Simulation summary

In the lab, unstrained GaN (wurtzite, P63mc) shows a band gap of 3.39 eV (298 K). According to PBEsol, rock-salt gallium(III) nitride ((110)-plane biaxial strain: +1.5%, cell clamped out of plane) has a calculated direct band gap of 2.459 eV.
At the HSE06@PBE level, trigonal La2Y3LuO9 in P3m1, No. 156 (ε_[0001] = -2.4%, uniaxial) shows a calculated direct band gap of 5.666 eV.
As measured, unstrained MgCu2SiS4 (orthorhombic, Pmn21) has a band gap of 3.2 eV. According to r2SCAN0, wurtz-stannite MgCu2SiS4 (biaxial ε_∥ = +0.5%, (001) plane) has a calculated energy band gap of 4.05 eV.
According to WC, cubic YRu in Pm-3m, No. 221 (ε_[111] = -1.5%, uniaxial) has a N(E) within ~0.2 eV of E_F of 0.876 states/eV per atom, a mean Fermi velocity ⟨v_F⟩ of 5.473 10⁵ m/s, an E_strain of 1.497 meV/atom and a uniaxial stress σ (positive in tension) of -1.879 GPa.
According to HSE06, tetragonal Mg5Pd4Fe in P4/mmm, No. 123 (remark: doubtful: it includes the strain energy of another functional's geometry) has a ΔH_f of -0.63 eV atom⁻¹.
According to PBEsol, tetragonal CoPd3Ge2Si2 in P4mm, No. 99 (lattice parameters set to PtPd3Ge2Si2 values) has an average nearest-neighbor distance of 2.438 angstrom and an average distance from the Co site to its 10 nearest neighbors of 2.661 angstrom.
According to PBEsol, trigonal TiGe2O6 in P-31m, No. 162 has a calculated direct band gap of 2.502 eV.
At the r²SCAN level, monoclinic Na2HgSnSSe3 in Cm, No. 8 shows a conduction-band effective mass of 0.17 m0.
At the r²SCAN level, tetragonal Tl2CuCl2Br2 in I4/mmm, No. 139 ((110)-plane biaxial strain: +2%, cell clamped out of plane) shows an average nearest-neighbor distance of 2.739 angstrom, a shortest Cu–X distance (X in the first shell) of 2.454 angstrom and a d_max from Cu to its first coordination shell of 2.568 angstrom.
At the r²SCAN level, monoclinic SbCuTe2 in P2_1/m, No. 11 shows a calculated direct band gap of 0.215 eV.
At the r2SCAN+D3(BJ) level, C4H20B4I2N2O6 in P-1 (at 3 GPa) (remark: doubtful) shows a harmonic mean of the directional hole effective masses of 5.298 m0.
According to LDA, orthorhombic Al4N2AsSb in Pmm2, No. 25 has a N(E) within ~0.2 eV of E_F of 0.219 states/eV per atom.
At the MACE-MPA-0 (machine-learned potential) level, orthorhombic Co6PtNi5 in Immm, No. 71 (remark: without LO-TO splitting) shows a top zone-centre optical mode of 250 cm⁻¹.
At the r2SCAN+SOC level, tetragonal HfTiZr4Si4 in P4/m, No. 83 (biaxial ε_∥ = -2%, (001) plane) shows a N(E) within ~0.2 eV of E_F of 0.861 states/eV per atom, an E_strain of 13.21 meV/atom and a mean in-plane normal stress in the tension-positive convention of -5.897 GPa.
At the HSE06 level, CdBr3 in C2 shows a calculated direct band gap of 3.581 eV and a harmonic mean of the directional hole effective masses of 1.877 m0.
According to LDA, cubic FePd7 in Fm-3m, No. 225 (biaxial ε_∥ = +0.75%, (110) plane) has an E_strain of 1.664 meV/atom and a mean in-plane normal stress in the tension-positive convention of 2.533 GPa.
According to HISS, tetragonal CH4P2O in P-42_1m, No. 113 (3 GPa) has a calculated direct band gap of 3.044 eV and a harmonic mean of the directional hole effective masses of 0.960 m0.
According to PBEsol, monoclinic Zn2SiAs3 in Cm, No. 8 (remark: doubtful: it relaxed to a cell whose proportions differ from the given one's by over 8%) has a N(E) within ~0.2 eV of E_F of 0.179 states/eV per atom.
According to SevenNet-l3i5 (machine-learned potential), Pd4Cu3Sn2 in C2/m (+1% biaxial strain in the (100) plane) has a volume of 15.6 Å3/atom.
At the PBEsol level, tetragonal Fe3Co3Ni in I4mm, No. 107 (biaxial ε_∥ = -2.4%, (110) plane) shows a magnetic moment per atom of 1.78 μB per atom.
At the LDA level, orthorhombic NbFeIrNi in Pmmm, No. 47 (moments aligned in the same direction) shows a magnetic moment per atom of 0.38 μB per atom.
At the MACE-MPA-0 (machine-learned potential) level, orthorhombic BaCaZnBi2 in Cmc2_1, No. 36 shows a volume of 33.8 Å3/atom.
At the BLYP level, TaAg in P4/nmm shows a N(E) within ~0.2 eV of E_F of 0.769 states/eV per atom and a mean Fermi velocity ⟨v_F⟩ of 4.342 10⁵ m/s.
According to HSE06+D3(BJ), monoclinic HfZrS2Se2 in P2/m, No. 10 (remark: doubtful: it includes the strain energy of another functional's geometry) has a ΔH_f of -1.69 eV atom⁻¹.